Simulation summary

Calculations on the splitting of the germanium model compound Ge(GeH3)(OH)2-GeH3 at the Ge-Ge bond by the OH⁻ anion in water (plus 3 explicit H2O, etchant conc. 1 M, proceeding associatively) with PBE0-D3(BJ)/SMD//B3LYP-D4 (remark: this method missed its lab check) yield a G(reactant complex) − G(separated reactants) at 25 °C of 9.6 kJ/mol, a G_rel of the Ge–O bond-forming, H-transfer transition state TS1 (25 °C, zero at separated reactants) of 41.4 kJ/mol, a free energy of intermediate 1 (adduct) at 25 °C with respect to the separated reactants of 35.2 kJ/mol, a G_rel of the second TS (Ge–Ge bond rupture, 25 °C, zero at the isolated reactants) of 61.8 kJ/mol, a G(INT2) − G(separated reactants) at 25 °C (bond broken, new group on the center) of 50.4 kJ/mol and a free energy of the third activated complex (H transfer) relative to the sum of the individual reactant free energies at 25 °C of 72.3 kJ/mol.
With one-shot HSE06 on r2SCAN+rVV10 orbitals and geometries, we obtain for a free-standing (211) slab of antipolar orthorhombic (Pbca) HfO2 with 5 cation layers (top and bottom surfaces each with 4 H2O added per 89 Å², Miller indices of the 10.0 × 5.2 × 5.0 Å cell) (remark: not checked against measurements; sensitive to the arrangement of H; the k-mesh can miss a band edge) an electron affinity χ referenced to the bulk CBM on the side with the higher vacuum level of 1.42 eV and an electron affinity from the bulk CBM at the surface with the lower vacuum level of 1.21 eV.
Calculations on an In atom (bonded to 6 O; 3.75 Å from the defect) at interstitial H (charge -1; as H on metal; nearest metals Ga at 1.5 Å, In at 2.3 Å, In at 2.9 Å, In at 3.1 Å and In at 3.3 Å) in amorphous In-Ga-Zn oxide (In:Ga:Zn = 2:1:1) with r²SCAN (remark: such values missed their lab check, which had only other elements; a learned potential made the glass; usually not the lowest form at this charge; includes a lasting rearrangement of the glass) yield a ¹¹⁵In nuclear quadrupole coupling constant (C_Q) of 191 MHz and a η_Q of 0.15.
With HSE06 on r2SCAN geometries, we obtain for an O atom (bonded to 2 In and 1 Ga; to 3 In without the defect; 3.32 Å from the defect) at interstitial H (charge -1; as a hydroxyl; nearest metals Ga at 2.3 Å, In at 2.5 Å, In at 2.5 Å, In at 2.8 Å and Ga at 2.9 Å) in amorphous 3:1:1 indium-gallium-zinc oxide (remark: such values missed their lab check; a learned potential made the glass; it may ionize in a larger cell; metals trap two of the electrons, and in HSE06 such forms are almost never as stable as charge +1; includes a lasting rearrangement of the glass; the sign means little, as η is near 1) a ¹⁷O NMR quadrupolar coupling parameter C_Q of -1.50 MHz.
With HSE06-D3(BJ)//r2SCAN+rVV10, we obtain for bis(tert-butylimido)bis(dimethylamido)molybdenum adsorbed on a full inhibitor layer of acetic acid (bound by AcOH + NH2* → C2H3O2* + NH3; 4.3 per nm²) on a-Si3N4 with 4.3 NH2/nm² and 4.3 NH/nm² (cell footprint 1.16 nm²) (remark: not checked against measurements; crowded by its periodic images; one patch of a glass that a learned potential made; the slab has a lower form) an energy of molecular adsorption, with negative values meaning bound of -0.98 eV.
With rev-vdW-DF2, we obtain for Al(CH3CH(CH2)CH3)I2 adsorbed on Al-terminated Al3Ti(110) (remark: this method missed its lab check; an adsorbate has partly split; some starts fell apart, so it may be short-lived) a ΔE_ads (negative for stable adsorption) of -2.15 eV and an energy of formation from Al(s), CH4(g), HI(g) and H2(g) of -1.55 eV.
Calculations on the gas-phase reaction SiEt(OMe)3 → SiEt(OMe)2 + OMe with ωB97M(2)//PBE0-D3(BJ) (remark: not checked against measurements) yield a bond dissociation enthalpy at 298 K of 511.4 kJ/mol.
Calculations on CCHCHCCHCHC adsorbed on the Rh (211) facet with rev-vdW-DF2 (remark: this method missed its lab check) yield a ΔE_form (ref. CH4(g) and H2(g)) of 5.87 eV.
With r2SCAN with semicore states, we obtain for an In atom (bonded to 5 O at 2.03 to 2.41 Å) in amorphous 4:1:1 indium-gallium-zinc oxide (quenched structure 3, no defects) (remark: such values missed their lab check, which had only other elements; a learned potential made the glass) a ¹¹⁵In nuclear quadrupole coupling constant (C_Q) of -345 MHz.
Calculations on atomic O adsorbed on bare bixbyite In2O3(111) (surface coverage 0.56 /nm²) with HSE06-D3//r2SCAN+rVV10 (remark: not checked against measurements; a bond of the surface opens) yield a binding energy to the surface (negative if bound) of -2.09 eV and a ΔE_ads relative to ½ O2(g) of 0.63 eV.
With r2SCAN+rVV10, we obtain for Ta(NMe2)5 adsorbed on hydroxylated bixbyite Y2O3(111), with 3.1 bridging OH per nm² (adsorbed without dissociation, 0.52/nm²) a net atoms-in-molecules (Bader) charge on the adsorbate of -0.12 e and a vacuum level shift upon adsorption of 0.13 eV.
Calculations on O impurity at the hcp Ru (11-23)[1-100] symmetric tilt GB (interstitially segregated, 1.21 solute atoms per square nanometre) with r²SCAN yield a nearest-neighbour O–Ru spacing (minimum) of 2.00 Å, an O solute Bader net charge of -1.00 e and a normal expansion relative to the clean grain boundary of 0.08 Å.
Calculations on the reaction OMe* → O* + CH3* (ligand's decomposition on a metal; following MeOH → OMe* + H) on pristine Mo(110) surface (cell cross-section 1.12 nm² parallel to the surface) with r2SCAN+rVV10 (remark: a structure isn't fully relaxed) yield a Bader partial charge of the reacting carbon atom at the transition state of -0.01 e and a Bader partial charge of the reacting oxygen atom at the transition state of -1.06 e.
Calculations on Ge (Fd-3m) with As on 0.463% of the Ge sites (2.0×10²⁰ cm⁻³) (periodic array of neutral dopants, at the undoped r2SCAN lattice, conduction band edge taken at L) with r²SCAN (remark: not checked against measurements) yield a change in Fermi level penetration into the conduction band caused by the spin–orbit interaction (undoped host, rigid-band model, matched electron concentration) of 0.000 eV.
With HSE06+rVV10 on r2SCAN+rVV10 geometries, we obtain for single Ta atom on suspended single-layer GaSe with one V_Se in the top face (as adsorbed, incident from above, supercell with 63 atoms in the sheet) a HOMO energy relative to the vacuum level on the atom's side of -5.62 eV and a LUMO energy relative to the vacuum level on the atom's side of -3.81 eV.
With PBEsol, we obtain for Lu–Si vacancy pair in lutetium monosilicide (Cmcm) (remark: the same calculation in r2SCAN missed its lab check on diffusion in compounds) a c-axis migration barrier of 1.24 eV and a Q∥c (formation plus migration), stoichiometric crystal at 300 °C of 5.01 eV.
Calculations on a Ga atom (with a share of the trapped electrons; neighbours O at 1.88, 1.91 and 2.15 Å; nearest metal Zn at 2.43 Å; 2.56 Å from the defect) at interstitial H (charge -1; as a hydroxyl; nearest metals In at 2.5 Å, Ga at 2.6 Å, Ga at 2.7 Å, In at 2.8 Å and Ga at 2.9 Å) in amorphous InGaZnO4 with LAK on r2SCAN geometries (remark: such values missed their lab check; a learned potential made the glass; metals trap two of the electrons, and in HSE06 such forms are almost never as stable as charge +1; the sign means little, as η is near 1) yield a ⁷¹Ga quadrupolar coupling constant C_Q of -36.5 MHz and a η_Q of 0.99.
With r²SCAN, we obtain for a-Al2O3/a-SiO2 interface with a nearby oxygen vacancy (at a depth of 4.1 Å in amorphous Al2O3 from interface 2, 3-fold coordinated by Al) (remark: one site in one model; shallow levels aren't counted; includes a wider rearrangement of the stack; a lower structure may be missing) an equilibrium charge state for E_F = E_VBM of a-Al2O3 of 2 e and a q(E_F = E_CBM), a-Al2O3 of 0.00 e.
With rev-vdW-DF2, we obtain for an adatom of Mo on free-standing monolayer 2H-WSe2 (remark: the same atoms are lower as another defect; not checked against measurements) a binding energy of the free neutral atom to the sheet (positive if bound) of 0.86 eV.
With optB88-vdW//rev-vdW-DF2, we obtain for the reaction Ti(CH3)* → Ti* + CH3* on Si-terminated C54-TiSi2(111) (remark: this method puts whole depositions too far uphill) a Δ_rE for separately adsorbed species of 0.19 eV.
With HISS, we obtain for fluorine substituting for oxygen in amorphous indium gallium zinc oxide (In:Ga:Zn = 1:1:4) (O site originally coordinated by two Ga at 1.84 and 1.88 Å and two Zn at 2.02 and 2.25 Å) (remark: a learned potential made the glass; not checked against measurements; one site in one model; includes a lasting rearrangement of the glass) an energy of reaction of ½F2 with the oxygen vacancy of charge 0 to give a filled site of charge +1 (Fermi level at the bottom of the conduction band, negative if energetically favourable) of -4.57 eV and an energy of reaction of ½F2 with the oxygen vacancy of charge +2 to give a filled site of charge +1 (Fermi level at the bottom of the conduction band, negative if energetically favourable) of -5.25 eV.
Calculations on CF4 precursor or reactant on a fluorinated α-Al2O3(0001) surface with 15.3 bridging fluorine atoms per nm² (adsorbed without dissociation, 0.73/nm²) with r2SCAN+rVV10 (remark: not checked against measurements) yield a binding energy to the surface (negative if bound) of -0.21 eV.
Calculations on a Ga atom (bonded to 4 O; 2.57 Å from the defect) at interstitial H (charge +1; as a hydroxyl; nearest metals Ga at 2.3 Å, Ga at 2.5 Å, Ga at 2.6 Å, In at 2.7 Å and In at 3.5 Å) in amorphous 2:2:1 indium-gallium-zinc oxide with r²SCAN (remark: not checked against measurements; a learned potential made the glass; includes a lasting rearrangement of the glass; without the cell's charged background, about 0.2 eV higher per unit of positive charge; with the core hole its sign may differ) yield a Ga 1s binding energy shift in the initial-state approximation, relative to the Ga mean in the pristine film of 0.20 eV and a Ga 1s BE shift (initial state only, same atom, defective minus pristine) of 0.08 eV.
Calculations on gaseous GeH3(OSiMe3) (name: (trimethylsiloxy)germane) with ωB97M-V//ωB97X-D3(BJ) yield a C 2p component of the MO emptied upon vertical ionization of 42 %, an O 2p component of the MO emptied upon vertical ionization of 36 %, a H 1s component of the MO emptied upon vertical ionization of 10 %, a Si 3p component of the MO emptied upon vertical ionization of 4 % and an RMS radius of the vertically ionized orbital of 2.0 Å.
With ωB97M-V//ωB97X-D3(BJ), we obtain for the InCl2⁻ + NC4H8 dissociation channel of gas-phase InCl2(NC4H8)⁻ (ligand: pyrrolidino) (remark: not checked against measurements) an energy of dissociation at 0 K of 0.84 eV.
Calculations on the B-O interstitial pair in aluminum (Fm-3m) (108-site cell, pair separation 4.42 Å, no common host neighbours, B with 6 and O with 4 Al neighbours) with r²SCAN yield a change in relaxation volume upon pair formation of 0.2 Å^3, a greatest distance moved by a host atom of 0.18 Å, a B Bader charge of -3.61 e, a nearest B–Al separation of 2.12 Å, an O Bader charge of -1.86 e and a nearest O–Al separation of 1.86 Å.
With r²SCAN, we obtain for Ge-site Ca in GeSi3 (P-4m2) (ordered phase of the alloy) (remark: this charge state isn't settled) a nearest-neighbor Ca-Si distance (charge state +1) of 2.84 Å, a Ca dopant offset from the lattice site at q = +1 of 1.05 Å, a nearest-neighbor Ca-Si distance (charge state -1) of 2.84 Å, a Ca dopant offset from the lattice site at q = -1 of 1.01 Å, a nearest-neighbor Ca-Si distance (charge state -2) of 2.83 Å and a Ca dopant offset from the lattice site at q = -2 of 1.02 Å.
With LAK + Boltzmann transport with a constant mean free path, we obtain for h-ZrRuAs (geometry optimized at the r²SCAN level) (remark: the same calculation in r2SCAN missed its lab check; so anisotropic that a polycrystal's value can lie far from the mean) a low-field Hall coefficient R_0 for H ∥ a at T = 295 K of -0.629 ×10⁻¹⁰ m³/C, a normal Hall coefficient at 295 K in a weak magnetic field parallel to c (negative for n-type conduction) of 18.8 ×10⁻¹⁰ m³/C and an ordinary ⟨R_H⟩ (295 K, B → 0, orientation average) of 5.83 ×10⁻¹⁰ m³/C.
Calculations on an isolated neutral V–Fe atom pair (lowest state found, E(AB) − E(A) − E(B)) with scalar-relativistic MP2 (remark: not checked against measurements; less sure, as one determinant describes the pair poorly; far from CCSD(T), as second order isn't enough) yield an energy relative to the separated atoms at R = 1.3 Å of 3.384 eV, an energy relative to the separated atoms at R = 1.4 Å of -5.741 eV, an energy relative to the separated atoms at R = 1.5 Å of -4.982 eV and an energy relative to the separated atoms at R = 1.6 Å of -7.406 eV.
Calculations on ScPtP (Pnma) (r²SCAN geometry, b < a < c setting) with LAK + Boltzmann transport with a constant relaxation time (remark: the same calculation in r2SCAN missed its lab check on Hall coefficients for a constant mean free path; its Fermi surface is small, so slight doping could change this greatly) yield a low-field Hall coefficient R_0 for H ∥ a at T = 295 K of 64.7 ×10⁻¹⁰ m³/C, an ordinary R_H at 295 K (H ∥ b, low-field limit, negative if electron-like) of 29.2 ×10⁻¹⁰ m³/C, a normal Hall coefficient at 295 K in a weak magnetic field parallel to c (negative for n-type conduction) of -63.4 ×10⁻¹⁰ m³/C and an ordinary ⟨R_H⟩ (295 K, B → 0, orientation average) of 10.2 ×10⁻¹⁰ m³/C.
With LAK, we obtain for H_O in an amorphous-Al2O3 stack between Mo(110) electrodes carrying 6.2×10¹⁴ additional O per cm² (interface #1, 1.0 Å from the electrode's outermost atomic layer, first shell of 1 Al and 3 Mo, 8.9×10¹³/cm²) (remark: one site in one model) a ΔN_Bader of the electrode due to the defect (positive for electrons gained) of 0.62 and a QTAIM atomic charge of H of -0.54 e.
With PBEsol + Boltzmann transport with a constant relaxation time, we obtain for LaPd3S4 (Pm-3n) (geometry optimized at the r²SCAN level) (remark: the same calculation in r2SCAN missed its lab check on Hall coefficients for a constant mean free path; the mean Hall coefficient's sign depends on the scattering that is assumed) an ordinary R_H at 295 K (low-field limit, negative if electron-like) of -6.94 ×10⁻¹⁰ m³/C.